- Al2BPAs2(11-20) [P3m1, #156], 7.5 Å film: r2SCAN electron affinity (EA) 4.32 eV
- Sr2Sc2Bi2S(100) [I4/mmm, #139], 4.9 Å film: LDA E_vac − E_F 2.13 eV
- PtAgCu2(100) [I4/mmm, #139], 8.0 Å film: HSE03 (remark: doubtful: it includes the strain energy of another functional's geometry) E_surf 1.33 J/m^2
- Cd4OSe2S [Pc]: HSE06 ρ_calc 5.564 g/cm³, mean nearest-neighbour (NN) spacing 2.369 angstrom, a 6.675 angstrom, b-axis lattice constant 7.126 angstrom, unit cell dimension c 10.59 angstrom, β (conventional cell) 129.0 deg
- Nb5V [C2/m], (110) surface, 9.2 Å film: PBEsol E_vac − E_F 3.72 eV
- NaBC [P63/mmc]: PBEsol computed band-gap energy 0.79 eV
- Sc2Pd5Al [Pbam, #55], Sc-site La (La_Sc), 1 in 8: r²SCAN+SOC DOS near E_F (about ±0.4 eV) 0.482 states/eV per atom
- BiInSb2Te6 [Cm, #8], Te-site Br (Br_Te) (site 3 of 6), 1 in 18: r²SCAN+D3(BJ) energy of substitution -0.33 eV
- SnS [P4/nmm], (001) surface, 17.2 Å film: LDA (remark: doubtful: it includes the strain energy of another functional's geometry) E_surf 0.36 J/m^2
- Ti2Ru3Ga(10-10) [P-3m1, #164], 7.4 Å film: PBEsol E_vac − E_F 4.18 eV
- CoAl5 [I4/mcm, #140], neutral Co vacancy (V_Co), 24-atom cell, Al-rich: r2SCAN defect formation enthalpy ΔH_f 1.38 eV
- GeC (germanium carbide) [P3m1, #156], C-site B (B_C) (site 4 of 5), 1 in 15: PBEsol energy of substitution 0.74 eV
- CaTi2O4-type magnesium aluminium oxide, O-site As (As_O) (next to 4 Al), 1 in 40: r²SCAN+D3(BJ)-ATM energy of substitution 11.25 eV
- Mn3Fe4(101) [I4/mmm, #139], 8.2 Å film: PBEsol E_vac − E_F 4.04 eV
- TiAl3N4 [I4/mmm], Pb substituting for Ti, 20% Pb: PBEsol DOS near E_F (about ±0.4 eV) 0.290 states/eV per atom
- Si4Ge3Sn [Pmm2], P substituting for Si (next to 4 Ge), under +4.5% of biaxial strain in the (010) plane ({110} on the underlying cubic axes), 12.5% P: PBEsol a 4.187 angstrom, b-axis lattice constant 7.866 angstrom, unit cell dimension c 5.907 angstrom, mean dopant-site bond length (CN = 4) 2.506 angstrom, relative variation of the volume per atom -0.041 %